1. SrAs2O6 (P-31m): SCAN magnetization M 0.00 μB/atom
2. hexagonal BaO9Si3Ti (P-6c2, no. 188): r²SCAN magnetization M 0.00 μB/atom